DFT results

SevenNet-0 (machine-learned potential) run on AuAlTe2 (space group P3m1) finished: VRH shear modulus G = 8.88 GPa, Young's modulus (Voigt–Reuss–Hill average) = 24.97 GPa, elastic constant C11 = 53.36 GPa, elastic constant C12 = 38.05 GPa, elastic constant C13 = 37.05 GPa, elastic constant C33 = 71.80 GPa
r2SCAN+rVV10 run on VSeTe, two-dimensional crystal, +3% uniaxial strain along the shortest lattice vector finished: electron affinity = 5.16 eV
RPBE run on LaBiTi2O6 (space group R32) finished: electronic density of states near the Fermi level (within about 0.2 eV) = 0.500 states/eV per atom
PET-OMAD-S (machine-learned potential) run on orthorhombic NbW2Si6 (space group No. 21), uniaxially strained by +1% along [100] finished: total energy per atom referenced to zero strain = 1.323 meV per atom, uniaxial stress (tension positive) = 3.082 GPa
PET-MAD-S 1.6 (machine-learned potential) run on cubic ordered GaAs0.25P0.75 (space group No. 215), uniaxially strained by -1.2% along [110] finished: total energy per atom referenced to zero strain = 1.149 meV per atom, uniaxial stress (tension positive) = -1.484 GPa
SevenNet-l3i5 (machine-learned potential) run on trigonal MoTiTe4 (space group No. 164) (remark: doubtful: it includes the strain energy of another functional's geometry) finished: enthalpy of formation = -0.47 eV/atom
r2SCAN+D3(BJ) run on orthorhombic silicon diselenide, +1.5% equibiaxial strain in (100) finished: harmonic average of the effective mass of holes over crystal directions = 1.304 mₑ, total energy per atom referenced to zero strain = 2.204 meV per atom, average in-plane stress (σxx + σyy)/2 (tensile > 0) = 0.862 GPa
AM05+U run on tetragonal MgMnS2 (space group No. 115) finished: largest local spin magnetic moment μ_spin = 4.546 μ_B
DFT-LDA run on cubic ordered LiTa0.5Nb0.5O3 (space group No. 225), under 2.5 GPa finished: cell volume per atom = 11.8 Å3/atom
GW (G0W0 from PBE) run on rhombohedral ordered Si0.5Ge0.5 (space group No. 160), +1.6% equibiaxial strain in (0001) finished: computed electronic band gap = 0.78 eV [measured: Si0.5Ge0.5 (alloy, amorphous): optical gap 1.45 eV (film, hydrogenated a-Si,Ge:H, about 50 at.% Ge, glow discharge, Tauc plot)]
HSEsol run on FeGa2Te4 (space group P-42m) (remark: not the ground state) finished: largest local spin magnetic moment μ_spin = 3.409 μ_B
GGA-PBE run on YPbPO (space group P4/mmm) (remark: without LO-TO splitting) finished: highest Γ-point phonon frequency = 294 cm⁻¹